[r2SCAN] nickel gallium boride (Ni₂₀Ga₃B₆) (space group No. 225): elastic stiffness C11 = 349 GPa, elastic stiffness C12 = 182 GPa, elastic stiffness C44 = 93.1 GPa
[r2SCAN] yttrium aluminum silicide (Y₆AlSi₂) (space group No. 71): intraband plasma frequency = 1.33 eV, root mean square (RMS) electron velocity on the Fermi surface = 1.74 ×10⁵ m/s, interconnect figure of merit ρλ = 52.2 ×10⁻¹⁶ Ω m², minimum plasma frequency = 1.22 eV, largest intraband plasma frequency = 1.39 eV, ρ_0λ along the best axis = 50.2 ×10⁻¹⁶ Ω m²
[r2SCAN] PdPt5As (space group P4/mmm): bulk resistivity times mean free path along the axis where the product is largest = 9.07 ×10⁻¹⁶ Ω m²
[r²SCAN+rVV10] Bi4 P6 S18 (space group No. 14): closest P–S contact distance = 2.02 Å, closest Bi–S contact distance = 2.67 Å